| crystal | space group | case | functional | remark | result |
|---|---|---|---|---|---|
| trigonal STeTi | P-3m1, #164 | ε_biax = -3% in the (0001) plane | r²SCAN+rVV10 | without LO-TO splitting | maximum zone-center phonon frequency (no LO-TO splitting) 391 cm-1 |
| cubic CoGd3Sn | Pm-3m, #221 | - | r2SCAN meta-GGA | - | bulk elastic modulus 57 GPa |
| rhombohedral ordered ZnS0.2Se0.4Te0.4 | R3m, #160 | - | DFT-LDA | - | mean atomic volume 18.8 Å^3/atom |
| tetragonal ordered BeCd0.5Hg0.5S2 | I-4, #82 | - | DFT (PBEsol) | - | hole conductivity effective mass (directional harmonic mean) 0.504 m_0; G_Hill 34.43 GPa; E_Hill 89.90 GPa; C11 114.3 GPa; C12 64.75 GPa |